First-principles data

At the r2SCAN level, LaHfGa in P4/nmm shows a mean local plus induced spin moment per La atom of 0.50 μB.

According to r²SCAN+U, Sr₂BiNiO₆ in I4/m, no. 87 has a mean local plus induced spin moment per Ni atom of 1 μB.

At the r²SCAN+U level, AgCo₂GaF₈ in C2/m, no. 12 shows a mean local plus induced spin moment per Co atom of 3 μB.

At the r2SCAN level, vanadium tetraphosphide (VP₄) in C2/m, no. 12 (remark: With all its spins parallel, the crystal lies 14 meV per spin above this order in r2SCAN, which is far less than in the model. So its spins don't follow the model, and none of these values can be relied on) shows a mean local plus induced spin moment per V atom of 0.98 μB.

According to r²SCAN+U, perovskite ETO in Pm3̄m, no. 221 has a mean local plus induced spin moment per Eu atom of 6.99 μB.

At the r2SCAN level, ZrTiSb in I4/mmm, no. 139 shows a mean local plus induced spin moment per Ti atom of 0.59 μB.

At the r²SCAN+U level, SnGeVO₆ in P4₂nm, no. 102 shows a mean local plus induced spin moment per V atom of 1 μB.

According to r2SCAN, K₂CrTe₃O₁₂ in C2/m, no. 12 has a mean local plus induced spin moment per Cr atom of 2 μB.

According to r2SCAN, ZrCrAs in P6̄2m, no. 189 has a mean local plus induced spin moment per Cr atom of 2.5 μB.

According to r2SCAN, K₃Mn₂O₈ in C2/m, no. 12 has a mean local plus induced spin moment per Mn atom of 0.50 μB.

At the r2SCAN level, La₃FeAg in C2/m, no. 12 shows a mean local plus induced spin moment per Fe atom of 2.31 μB.

According to r2SCAN, Hf₄MnCu in P4/mmm, no. 123 has a mean local plus induced spin moment per Mn atom of 3.59 μB.